MnAl2Si (No. 194), (21-30) slab | r²SCAN | WF 4.43 eV
Sr2YFe3O8 (P4/mmm) | r²SCAN | shear modulus μ 72 GPa | modulus of elasticity in tension 185 GPa
Sc6N5 (No. 12) | r²SCAN | net magnetic moment μ 0.00 μB/atom
Ti2SnO6 (P-31m) | derived from HSE06, and from the study of self-trapping (r²SCAN, with the carrier's self-interaction removed), with any spin-orbit correction | calculated energy gap, corrected for any spin-orbit coupling, minus the depth of the self-trapped hole (STH) state measured from the VBM 1.96 eV
Ba3ScSb3 (R3c) | r²SCAN+rVV10 | net magnetic moment μ 0.00 μB/atom
NaPt3O6 (No. 65) | r²SCAN | average volume per atom 11.6 Å3/atom
Ac2SnI2 (No. 166) | HSE06 | calculated bandgap 0.71 eV
Cd2GeSiP4 (I-4), interstitial Co | the study of a defect (r²SCAN, against HSE06's band edges) | E_form (mid-gap Fermi level, growth conditions favoring the defect) 2.79 eV | interstitial formation energy at mid-gap (elemental reference) 1.72 eV
calcium zinc oxysulfide (No. 186) | r²SCAN | r2SCAN electronic dielectric constant 4.44
Mg5Rh6Ge (Immm), (100) surface | r²SCAN | WF 4.30 eV
CaMnZr2O6 (No. 146) | r²SCAN+U | compression modulus 145 GPa
SrCu4Au8 (No. 139), (111) slab | r²SCAN | γ_surf 1.08 J/m^2
Fe3Co5 (No. 65), (221) slab | r²SCAN | γ_surf 2.55 J/m^2
Ta4C3 (R3m) | r²SCAN | density 14.67 g/cm³ | E_hull (compound itself excluded from the hull) 59 meV per atom | cohesive energy of the solid 8.47 eV per atom | DOS(E_F) 0.19 per eV per atom
BaSnSb2 (No. 140) | r²SCAN | net magnetic moment μ 0.00 μB/atom
Sr3WO6 (R-3), (11-23) surface | r²SCAN (remark: may be polar) | γ_surf 0.99 J/m^2